Computed values

TiGeO4 (Cmmm, No. 65), (010) biaxial strain, ε = +0.5%
functional: GW (G0W0@PBE)
calculated Eg (direct): 2.832 eV

CsRbMgSe2 (P-4m2, No. 115)
functional: DFT (r2SCAN)
calculated Eg (direct): 2.144 eV

Janus SnSSe (P3m1), -0.75% biaxial strain in the (0001) plane
functional: DFT (LDA)
calculated Eg (direct): 1.297 eV

Sr2Pb2O3S (Fmm2, No. 42), (001) biaxial strain, ε = +0.8%
functional: r²SCAN+rVV10
calculated Eg (direct): 0.759 eV